According to DFT-r2SCAN, a neutral Ag vacancy defect in PtAgBi₆ (space group R3̄, no. 148) (32-atom supercell, referenced to the pure elements) has a defect formation energy of 0.48 eV.
At the TM level, a neutral Ge vacancy in Mo5Ge3C (space group P63/mcm) (36-atom cell) shows a density of states within about 0.4 eV of the Fermi level of 0.784 states/eV per atom.
At the DFT-r2SCAN level, a (101̄1)-oriented film of Mo₂O₃ (thickness of about 10 Å, with substitution of the outermost O by S) shows a density of states within about 0.2 eV of the Fermi level of 0.349 states/eV per atom.
At the HISS level, the NbPdGa (110) surface (space group I4mm, no. 107) (t_film = 12.3 Å) (remark: doubtful: it includes the strain energy of another functional's geometry) shows a surface energy of 2.00 J/m².
At the DFT-r2SCAN level, Na₃HgF₆ (space group R3, no. 146) (remark: doubtful: the average over energy may be far from the value at the Fermi level itself, and can even change the other way) shows a density of states within about 0.4 eV of the Fermi level of 0.549 states/eV per atom.
At the DFT-r2SCAN level, Sr substituting for Rb in RbCuF3 (space group Cmmm) (1 in 6) shows a density of states within about 0.4 eV of the Fermi level of 0.374 states/eV per atom.
According to HSE06+D3, a 2D sheet of 1T-VBr₂ (2L) (remark: not the ground state) has a cleavage energy of 0.18 J/m².
At the r2SCAN+D3(BJ)-ATM+SOC level, Bi substituting for Sb in Hf5CuSb3 (space group P63/mcm) (1 in 12) (remark: doubtful: it includes the strain energy of another functional's geometry) shows a substitution energy of 1.11 eV.
According to DFT-r2SCAN, FeCo₇ (space group P6̄m2, no. 187) has an energy of formation of 0.02 eV per atom.
According to r2SCAN+D4, As substituting for Sb in Lu3Au3Sb4 (space group I-43d) (1 in 16) has a substitution energy of 0.01 eV.
According to DFT-HSE06, a neutral Zn vacancy defect (next to 2 Co and 8 Zn) in MgCoZn₁₁ (space group P1̄, no. 2) (26-atom supercell, referenced to the pure elements) (remark: doubtful: it includes the strain energy of another functional's geometry) has a defect formation energy of 0.56 eV.
According to DFT-PBEsol, IrCo4Al5 (space group Cmmm) has a density of states within about 0.4 eV of the Fermi level of 0.454 states/eV per atom.
According to LDA (VWN), Sc₅Te₃ (space group P6₃/mcm, no. 193) has a density of states within about 0.4 eV of the Fermi level of 0.910 states/eV per atom.
At the DFT-PBEsol level, the neutral Li interstitial in Pb₇SSe₄Te₂ (space group C2/m, no. 12) (42-atom supercell, referenced to the pure elements) (remark: doubtful) shows a defect formation energy of -0.43 eV.
According to DFT-r2SCAN, Sr₂PbZr₃F₁₈ (space group Immm, no. 71) has an energy of formation of -3.91 eV per atom.
At the GAM level, an Ag-for-Au substitution in Pd₃Au₂In₃ (space group P6₃/mcm, no. 193) (1-in-8 replacement) shows a density of states within about 0.4 eV of the Fermi level of 0.413 states/eV per atom.